Computed values

AlMo(BO3)2 (R-3), temperature: 300, grain: 20; Boltzmann equation in r2SCAN+U (remark: without scattering by spins); directionally averaged κ$_{L}$ at 300 K (BTE, r2SCAN+U) 32.62 W/(m K); lattice thermal conductivity along the least conductive direction at 300 K (BTE, r2SCAN+U) 27.04 W/(m K); ratio of maximum to minimum directional lattice thermal conductivity at 300 K from the Boltzmann transport equation with r2SCAN+U 1.31; average lattice thermal conductivity at 300 K for a grain size of 20 nm (r2SCAN+U) 8.7 W/(m K)
delafossite cuprous aluminate (R-3m, No. 166), temperature: 300, grain: 20; Boltzmann equation in r2SCAN+U; directionally averaged κ$_{L}$ at 300 K (BTE, r2SCAN+U) 61.63 W/(m K); lattice thermal conductivity along the least conductive direction at 300 K (BTE, r2SCAN+U) 55.95 W/(m K); ratio of maximum to minimum directional lattice thermal conductivity at 300 K from the Boltzmann transport equation with r2SCAN+U 1.30; average phonon linewidth-to-frequency ratio at 300 K from the Boltzmann transport equation with r2SCAN+U 1.80 %; wave-like tunneling fraction of the lattice thermal conductivity at 300 K from the Boltzmann transport equation with r2SCAN+U 0.28 %; average lattice thermal conductivity at 300 K for a grain size of 20 nm (r2SCAN+U) 16.5 W/(m K) [experiment: thermal conductivity 3.5 W/(m K) (delafossite, 298 K, bulk material)]